Computed values

When an MFM capacitor at 0 V (ferroelectric: Pca21 Hf$_{0.5}$Zr$_{0.5}$O$_2$ (111), both electrodes: Pt (111)) (6 cation planes thick, ordered alloy, fcc Pt strained to fit the film, abrupt single-domain model, polarization counted from cubic fluorite, with W in place of all the outermost cations and 1 O added for each outermost cation at its top interface, polarized toward the top interface) is calculated with r²SCAN+rVV10 (remark: not checked against measurements; an electrode reconstructed; the film became distorted at an interface), the film-center-to-bulk ratio of out-of-plane polarization is 74 %.